Calculated properties

Within PBEsol on HSE06 geometries, the N(i)-Si(Hf) complex in monoclinic HfO2 (space group P21/c) (charge +2, spin 1/2, about C1 symmetry, nucleus: N with 2 O at 1.30 to 1.32 Å and 1 Si at 1.78 Å, part of the defect and with the most spin) is found to have a ¹⁴N Fermi contact hyperfine constant of 21.9 MHz, a ¹⁴N anisotropic hyperfine constant b (A∥ = a + 2b) of 32.4 MHz, a ¹⁴N nuclear quadrupole coupling constant of 4.87 MHz and an atomic spin population (Voronoi partitioning) of 0.517 electrons.
Within RPBE//rev-vdW-DF2, the reaction CO* → C* + O* on Al-terminated γ-TiAl(110) precovered with 17.5 Al per nm² (1.37 nm² cell) (remark: not checked against measurements) is found to have a reaction energy for separately adsorbed reactants and products of -1.71 eV.
an excess oxygen atom in a-TaB2 (in one cell, at the highest saddle of the easiest endless path, with nearby atoms Ta 1.98, Ta 2.00, Ta 2.04, B 2.07, B 2.10 Å away, without zero-point energy) was studied in r²SCAN (remark: not checked against measurements; a saddle's energy may be too low, if the glass itself settled; a most stable site has a host atom moved to another place, and a lower one may have been missed; for H in metallic glasses such barriers are mostly above the measured ones; a learned potential made the glass), where its activation energy for diffusion Q_d equals 2.78 eV.
An O atom (bonded to 2 Ga and 2 Zn at 1.84 to 2.30 Å) in amorphous Ga-Zn mixed oxide with a molar Ga-to-Zn ratio of 1:2 (pristine structure from quench run 6) was studied in r2SCAN with semicore states (remark: such values missed their lab check; a learned potential made the glass), where its nuclear quadrupole coupling constant C_Q of ¹⁷O equals 2.98 MHz.
Within HSE06 + one-dimensional multiphonon theory, the H(i)-V(Si) complex in beta-Si3N4 (total magnetization (μB): 1 for q = 0, 0 for q = -1) (remark: from an extrapolated curve; near or past the s-wave limit, so it only shows fast capture; such values missed their lab check badly, and real capture can be far faster) is found to have a direct multiphonon hole capture cross-section at room temperature, charge state -1 of 2.6e-13 cm², a direct multiphonon hole capture cross-section at 150 K, charge state -1 of 5.1e-13 cm², a direct multiphonon hole capture cross-section at 450 K, charge state -1 of 1.8e-13 cm², a direct multiphonon hole capture coefficient at room temperature for the defect in charge state -1 of 3e-06 cm³/s and a thermal activation energy of σ_p near 300 K, hole capture by the defect in charge state -1 of -0.02 eV.
Within r²SCAN, the recoil ejection of AsCl from the surface of initially clean GaAs(110) with 1.5 Cl atoms added per nm² (center-of-mass impulse on AsCl along the outward normal, with its As atom 1.99 Å below the highest atom and 3 As-Ga bonds to the substrate, cell area 1.35 nm², T = 0 K) is found to have a mean length of its As-Ga bonds to the surface before the kick of 2.49 Å, an intragroup As-Cl bond length before the kick of 2.21 Å, a group Bader charge q_Bader before recoil of -0.56 e, a pre-kick Bader charge of the kicked As of -0.09 e and an average net atomic charge (Bader) per Ga atom bonded to it before the recoil is applied of 0.76 e.
Within r2SCAN molecular dynamics, the recoil ejection of SiF from the surface of Si(111) with an on-top Cl monolayer (one per top Si) in which F replaces Cl at an areal density of 2.6 nm⁻² (COM kick to SiF along the outward normal, E_recoil = 7.731 eV, 3 Si-Si bonds to slab, group's Si at depth 2.06 Å from topmost atom, A_cell = 1.15 nm², T = 0 K, one run) is found to have an atomic-sphere magnetic moment of the SiF group at t = 9.38 fs of 0.00 μB, an atomic-sphere magnetic moment of the SiF group at t = 19.9 fs of 0.00 μB, an atomic-sphere magnetic moment of the SiF group at t = 33.34 fs of 0.20 μB, an atomic-sphere magnetic moment of the SiF group at t = 49.5 fs of 0.08 μB, an atomic-sphere magnetic moment of the SiF group at t = 67.37 fs of 0.09 μB and an atomic-sphere magnetic moment of the SiF group at t = 86.85 fs of 0.10 μB.
Within HSE06, a Ti(i) center in cubic BAs (space group F-43m) (most stable configuration on the diffusion path) (remark: not checked against measurements) is found to have a principal value of the isotropic elastic dipole tensor, P, for q = +1 and E_F = E_VBM (positive = expansive) of 15.5 eV.